We ran RPBE on In on Cu's site in CuAl2 [I4/mcm] (remark: not checked against measurements) and found that its formation energy above that of the most favorable In site, at the Cu-rich extreme where the formation energy of a native defect falls to zero is 1.66 eV, its formation energy above that of the most favorable In site, at the Al-rich extreme where the formation energy of a native defect falls to zero is 0.53 eV and its relative formation energy of In (most stable site = 0) at chemical potentials midway between the two limits is 1.09 eV.
We ran DFT (r2SCAN) on an In interstitial in CoSi₂ [No. 225] (remark: not checked against measurements; may not be converged with the cell's size) and found that its formation energy above that of the most favorable In site, at the Co-rich extreme where the formation energy of a native defect falls to zero is 2.97 eV, its formation energy above that of the most favorable In site, at the Si-rich extreme where the formation energy of a native defect falls to zero is 2.50 eV and its relative formation energy of In (most stable site = 0) at chemical potentials midway between the two limits is 2.74 eV.